DFT results

| Compound | Space group | Case | Theory | Remark | Result | lab value |
|---|---|---|---|---|---|---|
| orthorhombic PdY | #63 | - | r2SCAN | - | phonon free energy Fph(50 K) 20 meV/atom; phonon free energy Fph(100 K) 14 meV/atom; phonon free energy Fph(200 K) -12 meV/atom; phonon free energy Fph(298 K) -51 meV/atom; phonon free energy Fph(600 K) -212 meV/atom; phonon free energy Fph(1000 K) -486 meV/atom | - |
| hexagonal B2Ir6Sn5 | #189 | - | HSE06 + SOC | - | thermoelectric power of the undoped crystal parallel to the a axis at 300 K -2 uV/K; thermoelectric power of the undoped crystal parallel to the a axis at 600 K 2 uV/K; thermoelectric power of the undoped crystal parallel to the a axis at 900 K 4 uV/K; c-axis Seebeck coefficient αc (undoped, T = 300 K) 0 uV/K; c-axis Seebeck coefficient αc (undoped, T = 600 K) 3 uV/K; c-axis Seebeck coefficient αc (undoped, T = 900 K) 8 uV/K | - |
| monoclinic Li3NbO4 | #13 | conduction electrons | r2SCAN + SOC | - | Seebeck coefficient α for a doping density of 1e+18/cm³ at 300 K -618 uV/K; Seebeck coefficient α for a doping density of 1e+19/cm³ at 300 K -421 uV/K; Seebeck coefficient α for a doping density of 1e+20/cm³ at 300 K -240 uV/K; Seebeck coefficient α for a doping density of 1e+21/cm³ at 300 K -116 uV/K | - |
| orthorhombic BaMn2O8 | #70 | - | r2SCAN | - | E_above_hull 161 meV/atom; E_coh per atom 4.43 eV atom⁻¹; ρ_calc 4.22 g/cm^3 | density = 3.77 g/cm³ (298 K) |
| monoclinic ordered GeTe0.8Se0.2 | #12 | - | r2SCAN+rVV10 | has imaginary modes; without LO-TO splitting | maximum zone-center phonon frequency (no LO-TO splitting) 153 cm⁻¹ | - |
| triclinic As2CuFe2H2O10 | #2 | - | r2SCAN+U | without LO-TO splitting | maximum zone-center phonon frequency (no LO-TO splitting) 3582 cm⁻¹ | - |
| cubic ordered Hg0.25Zn0.75S | #215 | valence-band holes | HSE06 + SOC | - | Seebeck coefficient α for a doping density of 1e+18/cm³ at 900 K 749 uV/K; Seebeck coefficient α for a doping density of 1e+19/cm³ at 900 K 551 uV/K; Seebeck coefficient α for a doping density of 1e+20/cm³ at 900 K 354 uV/K; Seebeck coefficient α for a doping density of 1e+21/cm³ at 900 K 170 uV/K | - |
| orthorhombic CaO3Sr2 | #70 | - | r2SCAN | - | pressure coefficient dω/dp of the highest optical phonon 5.0 cm-1/GPa; γi of the highest-frequency mode 1.02; minimum mode Grüneisen parameter γ_min (ω ≥ 50 cm-1) 0.3; bulk modulus B 99 GPa | - |